{"formula": "MnCo4Ga5", "sg": "P4/mmm, no. 123", "xc": "optPBE-vdW", "density of states within about 0.2 eV of the Fermi energy [states/eV per atom]": 0.477, "spin polarization near EF [%]": 1.36, "highest spin magnetic moment among all atomic sites [μ_B]": 2.317}
{"formula": "Cs2LiInCl6", "sg": "Fm-3m, no. 225", "xc": "GW (G0W0 from r²SCAN)", "calculated direct gap Eg,dir [eV]": 5.631}
{"formula": "Tl3AsS3", "sg": "R3m, no. 160", "case": "under biaxial strain of +1.6% in the (0001) plane", "xc": "DFT-PBEsol", "relative change in the (0001) interplanar spacing [%]": -1.816}
{"formula": "BiO2", "sg": "I4_1/amd, no. 141", "xc": "LAK", "remark": "doubtful: it includes the strain energy of another functional's geometry", "energy difference ΔE with respect to the C2/c phase [meV/atom]": 127.3}